Calculated properties

- tetragonal BiRuSc₂ (space group P4/mmm, no. 123): LDA (remark: doubtful) D(E) averaged from about 0.2 eV below to about 0.2 eV above EF 0.302 states/eV per atom, mean Fermi velocity ⟨vF⟩ 6.325 10⁵ m/s
- rhombohedral TaLaBa₂O₆ (space group R3̄, no. 148), substitutional gold impurity at the tantalum site, 1 in 4: rSCAN (remark: doubtful: it includes the strain energy of another functional's geometry) substitutional energy 11.23 eV
- trigonal TiHf₃C₂S₂ (space group P3m1, no. 156): r²SCAN a-axis lattice constant 3.344 Å, cell parameter along the c axis 11.81 Å
- monoclinic Sn₂NbZrS₈ (space group Pm, no. 6), substitutional indium impurity at the tin site (site 2 of 2), 1 in 8: LDA D(E) averaged from about 0.4 eV below to about 0.4 eV above EF 0.218 states/eV per atom
- monoclinic AlGa₄N₃P₂ (space group C2, no. 5), substitutional silicon impurity at the gallium site (4-fold site), 1 in 12: r2SCAN+D3(BJ) substitutional energy 0.75 eV
- GaAl7Sb4As4 (space group Pmm2): PBEsol ΔEf -0.23 eV atom⁻¹
- AuIr₂Y₃Mg₃, (101̄0) slab, about 13 Å thick (on the ordered crystal's own axes), with La for the outermost Y: BLYP electron work function 1.44 eV
- cubic Ru₃V (space group Pm3̄m, no. 221), (111) facet, 13.0 Å film: PBEsol D(E) averaged from about 0.2 eV below to about 0.2 eV above EF 1.085 states/eV per atom
- InPd₈, (110) slab, about 12 Å thick ({100} on the underlying cubic axes), with Ni for the outermost Pd: HSE06 (remark: doubtful: the run may have ended in a false, metastable or unconverged electronic or spin state) D(E) averaged from about 0.2 eV below to about 0.2 eV above EF 0.349 states/eV per atom, spin polarization ratio near the Fermi energy -4.44 %, largest local spin magnetic moment μ_spin 1.016 Bohr magnetons
- Ta3Mo8 (space group C2/m), (001) surface, 11.9 Å film: r²SCAN calculated band-gap energy 0.00 eV
- Si8C5Ge3 (space group Cm), P substituting for Ge (site 1 of 3), 1 in 6: PET-MAD-S 1.6 (machine-learned potential) substitutional energy -1.03 eV
- Bi2Sb2S3Se3 (space group Pmc21), sheet, 1 layer: HSE06+D3(BJ) (remark: doubtful: it includes the strain energy of another functional's geometry) ΔEf -0.18 eV atom⁻¹